an O vacancy near the interface of amorphous SiO2 on amorphous InGaZnO4 (model 2), 5.7 Å into the amorphous SiO2 from interface 2, at a site bonded to 2 Si by HISS (remark: one site in one model; the same calculation in HSE06 missed its lab check) → transition level above valence band of amorphous InGaZnO4 (+2/0) 3.07 eV